First-principles data

We ran HSE06+SOC on mobile electrons in zinc(II) nitrate (Zn(NO3)2) in #148 (remark: The electrons are so heavy that they may hop rather than move in bands, which the calculation assumes) and found that its thermopower at 600 K for a doping level of 1e+18 cm⁻³ is -823 uV/K, its thermopower at 600 K for a doping level of 1e+19 cm⁻³ is -624 uV/K, its thermopower at 600 K for a doping level of 1e+20 cm⁻³ is -426 uV/K and its thermopower at 600 K for a doping level of 1e+21 cm⁻³ is -230 uV/K.
When holes in BaSi2O5 in Pnma is calculated with HSE06+SOC (remark: The holes are so heavy that they may hop rather than move in bands, which the calculation assumes), the thermopower at 600 K for a doping level of 1e+18 cm⁻³ is 828 uV/K, the thermopower at 600 K for a doping level of 1e+19 cm⁻³ is 629 uV/K, the thermopower at 600 K for a doping level of 1e+20 cm⁻³ is 431 uV/K and the thermopower at 600 K for a doping level of 1e+21 cm⁻³ is 236 uV/K.
We ran HSE06+SOC on mobile electrons in C40 chromium disilicide in #180 and found that its thermopower at 600 K for a doping level of 1e+18 cm⁻³ is -728 uV/K, its thermopower at 600 K for a doping level of 1e+19 cm⁻³ is -530 uV/K, its thermopower at 600 K for a doping level of 1e+20 cm⁻³ is -335 uV/K and its thermopower at 600 K for a doping level of 1e+21 cm⁻³ is -160 uV/K.
When holes in Zn2Sr2O2TeS in #156 is calculated with HSE06+SOC, the thermopower at 600 K for a doping level of 1e+18 cm⁻³ is 480 uV/K, the thermopower at 600 K for a doping level of 1e+19 cm⁻³ is 282 uV/K and the thermopower at 600 K for a doping level of 1e+20 cm⁻³ is 95 uV/K.